Computed values

HSE predicts that the (10-10) surface plane of Mg2Co3Ga intermetallic (P63/mmc, No. 194) (film thickness 8.4 Å) has an average DOS within approximately ±0.2 eV of the Fermi level of 0.315 states/eV per atom, a DOS spin polarization near E_F of 9.05 % and a maximum site-projected spin moment of 1.960 μ_B.

HSE predicts that a (001) slab of Ir2O2F3 (approximately 11 Å thick, indexed in the ordered unit cell, with Br on the outermost F sites) (remark: doubtful) has an ionization potential (IP) of 6.91 eV.

LDA (VWN) predicts that the (001) surface plane of PdAu2Al6 intermetallic (Immm, No. 71) (film thickness 19.0 Å) (remark: doubtful: it includes the strain energy of another functional's geometry) has a γ_surf of 1.39 J/m².

r²SCAN gives neutral V_P (site 6 of 7) in Al6BP7 (R3m, No. 160) (periodic cell with 42 atoms) a max. displacement of host atoms of 0.406 angstrom.